DFT results

Compound  System  Functional  Remark  Arrhenius activation energy for reaction from the adsorbed state (400 °C) [eV]  log10 of the rate constant from the adsorbed state in s⁻¹ at 400 °C  log10 of the probability of reaction per gas-surface collision at 400 °C
amorphous SiO2 with a methylated surface, used as a model of SiOCH, having 2.8 Si-CH3 and 1.4 OH per square nanometer  reaction [C4H9O3P]H* + MoO2Cl2 → [C4H9O3P]MoO2Cl* + HCl at a full inhibitor layer of butylphosphonic acid (bound by BuPO3H2 + OH* → PC4H10O3* + H2O; 0.7 per nm²), supercell area 1.45 nm², p_gas = 10 Pa  transition-state theory on ωB97M-V//r2SCAN+rVV10  not checked against measurements; from a constrained structure, not a true saddle; one patch of a glass that a learned potential made; the constraint may raise the top; the slab may have a lower form; with estimated vibrations  0.65  8.4  -3.1